Calculated properties

r²SCAN gives Ti₃Fe₂Zn [#123] a ΔH_f of -0.21 eV per atom.